Simulation summary

Compound, Symmetry, Theory, ΔH_f [eV per atom]
YSiI, P3̄m1, r²SCAN, -1.16
BiInO3, R3c, r²SCANh, -1.51
BeB₂S₄, I4̄, GGA-PBEsol, -0.63
BaY3Te4, R-3m, r²SCAN+rVV10, -1.68